Calculated properties

Crystal  Space group  System  Functional  Largest single-site spin moment (m_max) [Bohr magnetons]
Cu2Nb2O7  C2/m  -  HSE06 hybrid DFT  0.770
CaRuO4  I41/amd  biaxially strained by -3% in the (001) plane  mBEEF  1.040